Formula  Space group  Method  Remark  net magnetic moment μ [Bohr magnetons per atom]
Ni7Co3  C2/m  DFT (r2SCAN)  -  1.08
Y3O4Cl  Cmcm  DFT (r2SCAN)  -  0.00
BaSbAs  P21/m  DFT (r2SCAN)  -  0.00
Mg4Te3Se  Pmn2_1  r²SCAN+rVV10  -  0.00
β-Li3TaO4  C2/c  DFT (r2SCAN)  -  0.00
V3N2  Pmn2_1  DFT (PBEsol)  -  0.00
alpha-Bi2O5Se  -  r²SCAN+D4  -  0.00
MgPtAu2O4  P2/m  hybrid DFT (HSE06)  -  0.00
SnTb5Te5  Cm  r²SCAN+rVV10  4f moments left out  0.00
β-tin  -  r²SCAN+rVV10  -  0.00
Al5Bi3O12  Ia-3d  DFT (r2SCAN)  -  0.00
SnSc2O  Pnma  DFT (r2SCAN)  -  0.09
GaCo4CuSe8  F-43m  DFT (r2SCAN)  -  0.00
Sc2OSe2  C2/m  DFT (r2SCAN)  -  0.00
AuLaO2  P6_3/mmc  DFT (r2SCAN)  -  0.00
TaLa2NaO6  P2_1/c  DFT (r2SCAN)  -  0.00
SnPbTe2  R-3m  r²SCAN+rVV10  -  0.00
HgRb2AsBr6  Fm-3m  DFT (r2SCAN)  -  0.00
monoclinic sodium antimony disulfide  C2/c  r²SCAN+rVV10  -  0.00
SnZnF4  Cmc2_1  r²SCAN+rVV10  -  0.00
GdCa4Se5  I4/mmm  DFT (r2SCAN)  -  0.00
GaCuBa  P6_3/mmc  DFT (r2SCAN)  the magnetic order is undecided  0.00
TaInSr2O6  I4/m  hybrid DFT (HSE06)  -  0.00
MgCoF6  R-3  DFT (r2SCAN)  -  0.00